Simulation summary

* SnPbSSe, sheet, +0.75% biaxial strain in its plane: DFT (LDA) (remark: doubtful) E_vac − E_VBM 4.01 eV
* SnPtSe4, sheet: DFT-PBE E_vac − E_VBM 5.50 eV
* Bi2S3, sheet, biaxial in-plane strain ε = -1%: DFT-HSE06 E_vac − E_VBM 6.40 eV
* TiSSe, sheet, in the unit cell of HfSSe: DFT-r2SCAN (remark: doubtful) E_vac − E_VBM 5.98 eV